First-principles data

According to r2SCAN, Ag3Al [R3] has a modulus of rigidity of 38 GPa and an E-modulus of 101 GPa.